Simulation summary

[DFT-HSE06] BaBi2O4 (C2/m): computed band gap E_g = 3.72 eV
[PBEsol, with the gap widened to HSE06's] orthorhombic BaCaSn (Pnma, no. 62): ε_∞ (scissor-corrected to the HSE06 gap) = 16.5, static relative permittivity ε_r with the bandgap opened to match HSE06 = 33.9
[Boltzmann equation in r²SCAN, with Li's mass set to 108] monoclinic GeLi2O4Zn (Pc, no. 7), temperature: 300, mass of: Li, mass: 108.0: r2SCAN Boltzmann-transport lattice thermal conductivity κ_lat at 300 K, averaged over x, y and z, with the mass of one element artificially changed = 8.94 W m⁻¹ K⁻¹, lattice thermal conductivity along the most conductive direction at 300 K (BTE, r2SCAN, atomic mass of one element changed) = 9.65 W m⁻¹ K⁻¹, κ_lat along the lowest-conductivity axis (T = 300 K, BTE, r²SCAN, mass of one atomic species changed) = 8.49 W m⁻¹ K⁻¹, ratio of maximum to minimum directional lattice thermal conductivity at 300 K from the Boltzmann transport equation with r2SCAN and an altered atomic mass for one element = 1.14, orientationally averaged lattice thermal conductivity κ_l at 300 K with monoisotopic elements and mass substitution on one species (Peierls–Boltzmann equation, r2SCAN) = 9.43 W m⁻¹ K⁻¹, average phonon linewidth-to-frequency ratio at 300 K from the r2SCAN Boltzmann transport equation with the mass of one element modified = 2.13 %
[r²SCAN+rVV10] orthorhombic GeO8Ti3 (C222, no. 21): volume per atom = 11.1 Å³/atom
[DFT-r2SCAN] MnFe8 (R-3), (10-11) surface: work function φ = 3.88 eV
[RPBE against the same mixture relaxed again] tetragonal Hf2O6Ti (P42/mnm, no. 136), compare: mixture: RPBE reaction energy for formation from the competing phases = 36 meV/atom
[r²SCAN+rVV10] monoclinic Br8CuMn3 (C2/m, no. 12): volume per atom = 25.8 Å³/atom
[DFT-r2SCAN] monoclinic S3Tl2 (Cc, no. 9): formation energy per atom = -0.15 eV per atom
[strained cells' stresses (r²SCAN+rVV10)] orthorhombic Cd2MgTe3 (Imm2, no. 44), temperature: 600, bands: hse06, carriers: electrons, doping: 19: longitudinal elastic modulus (AMSET input) = 59 GPa
[DFT-r2SCAN] CuAlGeTe4 (I-4): largest principal value of the r2SCAN BTE lattice thermal conductivity tensor at 300 K = 5.32 W m⁻¹ K⁻¹
[DFT-r2SCAN] rhombohedral AlSbTeZn (R3m, no. 160): κ_ph,a (300 K, r2SCAN BTE) = 16.13 W m⁻¹ K⁻¹, lattice thermal cond. κ_latt ∥ b (T = 300 K, r2SCAN, Boltzmann eq.) = 16.13 W m⁻¹ K⁻¹, lattice thermal conductivity along [001] at 300 K obtained by solving the BTE with r2SCAN force constants = 14.41 W m⁻¹ K⁻¹, phonon mean-free-path at a normalised accumulated thermal conductivity of 0.5 at 300 K (Peierls–Boltzmann equation, r²SCAN) = 92.4 nm, lattice contribution to the thermal conductivity at 300 K (directional average, single isotope per element, r2SCAN + BTE) = 16.18 W m⁻¹ K⁻¹, four-phonon scattering fraction for heat-carrying modes at 300 K from the Boltzmann transport equation with r2SCAN = 15.1 %
[DFT-HSE06] monoclinic OsSbTe (P21/c, no. 14): computed band gap E_g = 1.68 eV